Calculated properties

r2SCAN gives GaCu$_2$Zr$_2$ in #127 a ΔE vs. competing phases of 60 meV atom⁻¹ and an electronic density of states at the Fermi level N(E$_F$) of 0.64 per eV per atom.

r2SCAN gives VSrO$_2$N in #99 a ΔE vs. competing phases of 63 meV atom⁻¹.

r2SCAN gives Zn$_4$ScY$_3$ in #229 a ΔE vs. competing phases of 25 meV atom⁻¹ and an electronic density of states at the Fermi level N(E$_F$) of 0.98 per eV per atom.

r2SCAN+rVV10 gives In$_5$N$_3$ in #156 a ΔE vs. competing phases of 43 meV atom⁻¹ and an electronic density of states at the Fermi level N(E$_F$) of 0.18 per eV per atom.

r2SCAN predicts that PbZr$_3$ in #139 has a ΔE vs. competing phases of 42 meV atom⁻¹ and an electronic density of states at the Fermi level N(E$_F$) of 0.88 per eV per atom.

r2SCAN+rVV10 gives ZnCaBr$_4$ in #88 a ΔE vs. competing phases of 33 meV atom⁻¹.

r2SCAN gives TiTc3 in P4/mmm a ΔE vs. competing phases of 30 meV atom⁻¹ and an electronic density of states at the Fermi level N(E$_F$) of 0.70 per eV per atom.

r2SCAN gives KIO$_2$F$_2$ in #81 a ΔE vs. competing phases of 8 meV atom⁻¹.

r2SCAN+rVV10 predicts that GaBi$_8$B$_{23}$S$_{48}$ in #1 has a ΔE vs. competing phases of 32 meV atom⁻¹.

r2SCAN gives CaS$_2$C$_2$N$_2$ in #6 a ΔE vs. competing phases of 224 meV atom⁻¹.

r2SCAN gives HgAu$_3$Lu$_2$ in #99 a ΔE vs. competing phases of 0 meV atom⁻¹ and an electronic density of states at the Fermi level N(E$_F$) of 0.23 per eV per atom.

r2SCAN gives InNbZr$_2$ in #123 a ΔE vs. competing phases of 42 meV atom⁻¹ and an electronic density of states at the Fermi level N(E$_F$) of 0.87 per eV per atom.